First-principles data

Q: What does r2SCAN+rVV10 give for K2MgTe2 (Ibam, no. 72)?
A: The formation enthalpy is -1.23 eV/atom.

Q: What does r2SCAN give for Ta3C2N (P63/mmc, no. 194)?
A: The B0 is 336 GPa.

Task: estimate the r2SCAN result for Na2Hf3S6 (C2/m, no. 12).
Answer: net spin moment 0.00 μ_B/atom

Q: What does phonons alone in r2SCAN, at 300 K give for Ti3CN2 (C2/m)?
A: The electron λ_mfp (300 K, r2SCAN) is 6.3 nm.

Task: estimate the r2SCAN result for BiTiF7 (P21, no. 4).
Answer: crystal density 4.83 g/cc, decomposition energy ΔEd (compound minus competing phases) -32 meV/atom and atomisation energy per atom 4.66 eV/atom

Task: estimate the r2SCAN result for Mg3B17N14 (P-6m2, no. 187).
Answer: crystal density 2.11 g/cc, decomposition energy ΔEd (compound minus competing phases) 66 meV/atom, atomisation energy per atom 6.31 eV/atom and density of states at the Fermi energy 0.05 per eV per atom

Q: What does BSE on r2SCAN give for Bi2OI4 (P-1, no. 2) (element: O)?
A: The BSE depth of the lowest-energy O K-edge XAS peak below the CBM is -1.0 eV and the oxygen K-edge XANES linear dichroic signal is 3.43 Mb.

Q: What does r2SCANh give for Mg2Ti3O8 (P63mc, no. 186) (remark: without LO-TO splitting)?
A: The top zone-centre optical mode is 749 cm^-1.